Calculated properties

Calculations on Cu$_{2}$WO$_{5}$ [C2/m] with hybrid DFT (HSE06) yield a net spin moment of 0.0 μB per atom.
With r2SCAN+U, we obtain for LiVOF$_{3}$ [P2$_{1}$] (remark: the magnetic order is undecided) a net spin moment of 0.2 μB per atom.
With r2SCAN+rVV10, we obtain for Bi$_{2}$ClF$_{5}$ [Immm] a net spin moment of 0.0 μB per atom.
Calculations on Mn$_{3}$Fe$_{4}$ [I4/mmm] with DFT (r2SCAN) (remark: the magnetic order is undecided) yield a net spin moment of 0.5 μB per atom.
Calculations on V2Mo2O11 [R-3m] with r2SCAN+U yield a net spin moment of 0.0 μB per atom.
With DFT (r2SCAN), we obtain for Sc$_{4}$AuAl$_{3}$ [P4/mmm] a net spin moment of 0.0 μB per atom.
Calculations on ThRuSi2 [P21/m] with DFT (r2SCAN) yield a net spin moment of 0.0 μB per atom.
Calculations on Te$_{2}$O$_{5}$ [P2$_{1}$] with DFT (r2SCAN) yield a net spin moment of 0.0 μB per atom.
Calculations on La$_{3}$SiTe$_{2}$ [Fddd] with r2SCAN+rVV10 yield a net spin moment of 0.0 μB per atom.
With r2SCAN+rVV10, we obtain for CsSe$_{4}$ [Pbcm] a net spin moment of 0.0 μB per atom.
With DFT (r2SCAN), we obtain for CaScAs [I4/mmm] (remark: the magnetic order is undecided) a net spin moment of 0.2 μB per atom.
With DFT (r2SCAN), we obtain for Ba$_{2}$NiZn [R3m] a net spin moment of 0.0 μB per atom.
With hybrid DFT (HSE06), we obtain for LiSrAs [Pnma] a net spin moment of 0.0 μB per atom.
With DFT (r2SCAN), we obtain for alpha-ThSi2-type LaGe$_{2}$ a net spin moment of 0.0 μB per atom.
With DFT (r2SCAN), we obtain for Na2BaSi2O6 [P21] a net spin moment of 0.0 μB per atom.
With DFT (r2SCAN), we obtain for SmMoFe11 [Imm2] (remark: 4f moments left out) a net spin moment of 2.0 μB per atom.